Calculated properties

r2SCAN with HSE06 band edges predicts that F on S's site in Cu2BeSiS4 (I-42m) has a transition level above valence band (+1/-1) of 1.03 eV and a transition level below conduction band (+1/-1) of 1.68 eV.
DFT (r2SCAN) gives the (0001) surface of Ti8Al4CN3 (P-3m1) (ending in Ti over C) a work function of 4.71 eV.
DFT (r2SCAN) gives the (010) surface of Zr3PbO (Cmcm) (ending in 2 Zr over Zr and, on the other side, ending in 2 Pb over 2 Zr) a mean surface energy of 1.54 J/m² and a mean tensile surface stress averaged over directions of 3.2 N/m.
DFT (r2SCAN) gives La on Al's site next to Zn on Al's site in α-Al2O3 (R-3c) (remark: La_Al–Zn_Al(+3) may not be converged; the host may rearrange around La_Al–Zn_Al(+3)) a binding energy (positive if they attract) (La_Al(+2) + Zn_Al(+1) → La_Al–Zn_Al(+3)) of -0.40 eV.
DD-RSH-CAM gives Mo-site Nb (Nb_Mo) in β-HfMo2O8 a transition level above valence band (+2/+1) of 1.98 eV, a transition level below conduction band (+2/+1) of 3.57 eV, a transition level above valence band (+1/-1) of 2.36 eV and a transition level below conduction band (+1/-1) of 3.19 eV.
hybrid DFT (HSE06) gives Sr-site Y (Y_Sr) in beta-SrCN2 (R-3m, No. 166) a transition level above valence band (+1/0) of 4.23 eV, a transition level below conduction band (+1/0) of 0.15 eV, a transition level above valence band (0/-1) of 4.31 eV and a transition level below conduction band (0/-1) of 0.07 eV.
r2SCAN with HSE06 band edges gives a Se antisite on the Cd site (Se_Cd) in CdBe2Se3 (Fdd2, No. 43) (remark: further charges may be stable) a zero phonon line (hole capture at charge -2) of 1.74 eV, a relaxation energy (hole capture at charge -2) of 0.42 eV, a mean phonon energy (hole capture at charge -2) of 36 meV, a lower bound on the Huang Rhys factor (hole capture at charge -2) of 11.7, a classical barrier to nonradiative capture (hole capture at charge -2) of 1.05 eV and an emission peak if radiative (hole capture at charge -2) of 1.32 eV.
hybrid DFT (HSE06) predicts that the (101) surface of Zr2Pd2GaBi (I-42d) (ending in Pd over ZrBi, Pd and ZrGa, from the bulk band edges) has an ionization energy of 4.21 eV.
hybrid DFT (HSE06) gives the (110) facet of AgBSe2 (I-42d, No. 122) (Se termination above AgB, from the bulk band edges) an electron affinity of 3.07 eV.
hybrid DFT (HSE06) predicts that Hf-site W next to the O self-interstitial (W_Hf–O_i) in monoclinic HfO2 (remark: W_Hf–O_i(-2) is lower with its parts further apart) has a net spin moment (charge -2) of 2 μB.
r2SCAN+rVV10 with HSE06 band edges predicts that S-site F (F_S) in Ba2TiS4 (Pnma, No. 62) (on the 4c site with fractional coordinates (0.19, 0.25, 0.4)) (remark: further charges may be stable) has a zero phonon line (hole capture at charge 0) of 2.40 eV, a relaxation energy (hole capture at charge 0) of 0.54 eV, a mean phonon energy (hole capture at charge 0) of 38 meV, a lower bound on the Huang Rhys factor (hole capture at charge 0) of 14.3, a classical barrier to nonradiative capture (hole capture at charge 0) of 1.57 eV and an emission peak if radiative (hole capture at charge 0) of 1.85 eV.
r2SCAN+rVV10 gives the (001) facet of DySI (Pmmn, No. 59) (I termination above Dy) (remark: 4f levels left out) a cleavage energy of 12.4 meV/Å² and a tensile surface stress averaged over directions of 0.1 N/m.
DFT (r2SCAN) predicts that the Sn–Y antisite pair in YSn2 (Cmcm, No. 63) (charge: 0) has an energy to exchange two nearby atoms of 2.44 eV.
r2SCAN with HSE06 band edges predicts that O-site N (N_O) in β-Bi2O3 (Wyckoff position 4d (0, 0.5, 0.4)) has a zero phonon line (electron capture at charge 0) of 1.63 eV, a relaxation energy (electron capture at charge 0) of 0.58 eV, a mean phonon energy (electron capture at charge 0) of 43 meV, a lower bound on the Huang Rhys factor (electron capture at charge 0) of 13.4, a classical barrier to nonradiative capture (electron capture at charge 0) of 0.48 eV and an emission peak if radiative (electron capture at charge 0) of 1.05 eV.
DFT (r2SCAN) gives the (130) facet of Bi3AlO6 (Cmc21, No. 36) (O termination above Bi, from the bulk band edges) an ionization energy of 5.53 eV.
hybrid DFT (HSE06) gives a Ba antisite on the Ca site (Ba_Ca) in Ba2CaWO6 (I4/m, No. 87) a transition level above valence band (+2/0) of 1.19 eV and a transition level below conduction band (+2/0) of 3.14 eV.
hybrid DFT (HSE06) predicts that the (10-116) facet of Mg4TeSe3 (R3m, No. 160) (Mg4TeSe3 termination above Mg4TeSe3, from the bulk band edges) has an electron affinity of 3.30 eV.
DFT (r2SCAN) predicts that the (100) facet of HfPdGe (P21/m, No. 11) (Hf termination above Pd) has a tensile surface stress averaged over directions of 0.0 N/m.
DFT (r2SCAN) predicts that a neutral Co vacancy (V_Co) in BaCoOS (Cmcm, No. 63) (Co-rich growth conditions) has a unrelaxed formation energy of 2.60 eV and a change of net moment of 5 μB.
hybrid DFT (HSE06) predicts that the (001) facet of ScAsSe (Pnma, No. 62) (Sc termination above Se, from the bulk band edges) has an ionization energy of 5.23 eV.
r2SCAN+rVV10 gives Ba4Sr5Au2 (P2/m, No. 10) a nearest neighbours (Sr–Au) of 3.16 Å, a nearest neighbours (Ba–Au) of 3.17 Å and a nearest neighbours (Sr–Sr) of 4.31 Å.
DFT (r2SCAN) predicts that the (010) facet of FeAl3Si2 (Pbcn, No. 60) (Si termination above Al) has an outer atoms move out from slab middle (Si) of 0.12 Å.
r2SCAN with HSE06 band edges gives As vacancy in Ca2BiO2(AsO4) (Cmc21) (remark: further charges may be stable) an emission width at 300 K (electron capture at charge -2) of 0.59 eV.
r2SCAN with HSE06 band edges predicts that a H interstitial (H_i) in LaRhO3 (Pnma, No. 62) has a unpaired electrons (charge +1) of 0.00, a unpaired electrons (charge 0) of 1 and a unpaired electrons (charge -1) of 0.00.